## substitutional sodium on an tantalum site in a-Ta<sub>39</sub>Al<sub>14</sub>N<sub>47</sub>, averaged over sites
r2SCAN results
remark: not checked against measurements; a learned potential made the glass
energy of substitution with Na and Ta chemical potentials taken from the bulk elements: 1.29 eV

## H-substituted ZrSi<sub>2</sub>(021) (Si-terminated, one Si → H, site depth 5.6 Å), axes c < a < b, H sits at the side of the vacancy, whose formation is included
rev-vdW-DF2 results
remark: this method missed its lab check on pure metals
substitutional energy of H in place of Si (H from ½ H<sub>2</sub> gas, Si to bulk Si): 1.59 eV

## substitutional palladium on an tantalum site in a-Ta<sub>4</sub>N, averaged over sites
r2SCAN results
remark: not checked against measurements; a learned potential made the glass
energy of substitution with Pd and Ta chemical potentials taken from the bulk elements: 0.42 eV

## substitutional lithium on an nickel site in a-Ni<sub>60</sub>Nb<sub>40</sub>, averaged over sites
PBEsol on r2SCAN geometries results
remark: not checked against measurements; a learned potential made the glass; only 2 sites gave a value
energy of substitution with Li and Ni chemical potentials taken from the bulk elements: 1.19 eV

## Nb_Co in the outermost plane of the ferromagnetic Co(0001) surface
BEEF-vdW on rescaled rev-vdW-DF2 geometries results
remark: the same calculation in rev-vdW-DF2 missed its lab check on pure metals
substitution energy of Nb for Co relative to solid Nb and ferromagnetic bulk Co: 0.23 eV
segregation energy E<sub>seg</sub> with respect to the same type of site at a depth of 4.0 Å (negative if this site is favoured): -0.08 eV

## Sb in place of one Si atom 2.3 Å below the Mo/Si-terminated tetragonal MoSi2(110) surface
rev-vdW-DF2 results
remark: this method missed its lab check on pure metals
E<sub>form</sub>(Sb_Si) with respect to SbH<sub>3</sub>(g) − 3/2 H<sub>2</sub>(g) and solid Si: 0.58 eV
segregation energy E<sub>seg</sub> with respect to the same type of site at a depth of 4.5 Å (negative if this site is favoured): -0.02 eV

## Pd_Ta defect 0.8 Å beneath the Si-terminated (10-12) surface of TaSi<sub>2</sub>
rev-vdW-DF2 results
remark: this method missed its lab check on pure metals
formation energy of substitutional Pd on the Ta site (referenced to the elemental solids): 0.44 eV
segregation energy E<sub>seg</sub> with respect to the same type of site at a depth of 4.2 Å (negative if this site is favoured): -1.38 eV

## Ag in place of one Ti atom 4.5 Å below the Si-terminated C49-TiSi2(021) surface, axes a < c < b
rev-vdW-DF2 results
remark: this method missed its lab check on pure metals; the real surface would probably be partly covered by its own adatoms
formation energy of substitutional Ag on the Ti site (referenced to the elemental solids): 4.12 eV

## substitutional germanium on an titanium site in a-Ti<sub>38</sub>B<sub>25</sub>N<sub>37</sub>, averaged over sites
r2SCAN results
remark: not checked against measurements; a learned potential made the glass
energy of substitution with Ge and Ti chemical potentials taken from the bulk elements: 4.19 eV

## substitutional beryllium on an ruthenium site in a-Ru<sub>37</sub>Ta<sub>37</sub>N<sub>26</sub>, averaged over sites
r2SCAN results
remark: not checked against measurements; a learned potential made the glass; only 2 sites gave a value
energy of substitution with Be and Ru chemical potentials taken from the bulk elements: 0.26 eV

## substitutional silicon on an tungsten site in a-Ta<sub>40</sub>W<sub>35</sub>Si<sub>25</sub>, averaged over sites
r2SCAN results
remark: not checked against measurements; a learned potential made the glass; only 2 sites gave a value
energy of substitution with Si and W chemical potentials taken from the bulk elements: -0.18 eV

## sulfur replacing one cobalt atom in the outermost layer of the (110) surface of CoSi<sub>2</sub> terminated by cobalt and silicon, S moves off-site on relaxation
rev-vdW-DF2 results
remark: this method missed its lab check on pure metals
energy of substituting sulfur from gaseous H<sub>2</sub>S less H<sub>2</sub> for cobalt, with the removed atom going to ferromagnetic solid cobalt: -0.22 eV
segregation energy E<sub>seg</sub> with respect to the same type of site at a depth of 3.8 Å (negative if this site is favoured): -2.12 eV

## As-substituted NiAl(100) (Al-terminated, one Al → As, site depth 5.7 Å)
BEEF-vdW on rescaled rev-vdW-DF2 geometries results
remark: the same calculation in rev-vdW-DF2 missed its lab check on pure metals; the clean slab may be magnetic; run without spin, though it may be magnetic
E<sub>form</sub>(As_Al) with respect to AsH<sub>3</sub>(g) − 3/2 H<sub>2</sub>(g) and solid Al: 1.07 eV

## Rh in place of one Cu atom 2.1 Å below the Cu(111) surface
r2SCAN+rVV10 on rescaled rev-vdW-DF2 geometries results
remark: the same calculation in rev-vdW-DF2 missed its lab check on pure metals
formation energy of substitutional Rh on the Cu site (referenced to the elemental solids): 0.08 eV
segregation energy E<sub>seg</sub> with respect to the same type of site at a depth of 4.1 Å (negative if this site is favoured): 0.17 eV

## Pd_Ni in FM Ni(100) (site depth 1.7 Å)
RPBE on rescaled rev-vdW-DF2 geometries results
remark: the same calculation in rev-vdW-DF2 missed its lab check on pure metals
substitution energy of Pd for Ni relative to solid Pd and ferromagnetic bulk Ni: 0.26 eV
segregation energy E<sub>seg</sub> with respect to the same type of site at a depth of 5.2 Å (negative if this site is favoured): 0.06 eV

## Bi on Hf's site in amorphous Hf41Si11N48, mean over sites
PBEsol on r2SCAN geometries results
remark: not checked against measurements; a learned potential made the glass
energy of substitution with Bi and Hf chemical potentials taken from the bulk elements: 4.30 eV

## single hydrogen atom substituted into the palladium lattice 3.9 Å beneath the (100) face, H at the vacancy edge, cost of creating the vacancy included
rev-vdW-DF2 results
remark: this method missed its lab check on pure metals
substitutional energy of H in place of Pd (H from ½ H<sub>2</sub> gas, Pd to bulk Pd): 0.98 eV

## substitutional sodium on an palladium site in a-Pd<sub>80</sub>Si<sub>20</sub>, averaged over sites
PBEsol on r2SCAN geometries results
remark: not checked against measurements; a learned potential made the glass
energy of substitution with Na and Pd chemical potentials taken from the bulk elements: 0.82 eV

## substitutional zirconium on an iridium site in a-Ir<sub>45</sub>Ta<sub>55</sub>, averaged over sites
RPBE on r2SCAN geometries results
remark: not checked against measurements; a learned potential made the glass; only 2 sites gave a value
energy of substitution with Zr and Ir chemical potentials taken from the bulk elements: 1.07 eV

## one niobium atom incorporated on the titanium sublattice of TiSi at 3.1 Å below the Si/Ti-terminated (210) face, in the b < c < a setting
r2SCAN+rVV10 on rescaled rev-vdW-DF2 geometries results
remark: the same calculation in rev-vdW-DF2 missed its lab check on pure metals
formation energy of substitutional Nb on the Ti site (referenced to the elemental solids): 0.12 eV
segregation energy E<sub>seg</sub> with respect to the same type of site at a depth of 5.1 Å (negative if this site is favoured): -0.09 eV

## substitutional sodium on an ruthenium site in a-Ru<sub>50</sub>Zr<sub>50</sub>, averaged over sites
RPBE on r2SCAN geometries results
remark: not checked against measurements; a learned potential made the glass
energy of substitution with Na and Ru chemical potentials taken from the bulk elements: 2.48 eV

## one copper atom incorporated on the titanium sublattice of Ti<sub>5</sub>Si<sub>3</sub> at 0.2 Å below the Si/Ti-terminated (0001) face
rev-vdW-DF2 results
remark: this method missed its lab check on pure metals
formation energy of substitutional Cu on the Ti site (referenced to the elemental solids): 0.61 eV
segregation energy E<sub>seg</sub> with respect to the same type of site at a depth of 5.1 Å (negative if this site is favoured): -1.28 eV

## substitutional hafnium on an iridium site in a-Ir<sub>45</sub>Ta<sub>55</sub>, averaged over sites
RPBE on r2SCAN geometries results
remark: not checked against measurements; a learned potential made the glass; only 2 sites gave a value
energy of substitution with Hf and Ir chemical potentials taken from the bulk elements: 0.90 eV

## single scandium atom substituted into the tungsten lattice 4.4 Å beneath the (110) face
RPBE on rescaled rev-vdW-DF2 geometries results
remark: the same calculation in rev-vdW-DF2 missed its lab check on pure metals
formation energy of substitutional Sc on the W site (referenced to the elemental solids): 0.18 eV